W3SeO12 (space group C2) / r²SCAN / energy of mixing from SeO3 and WO3 in the P6322 structure 0.387 meV/atom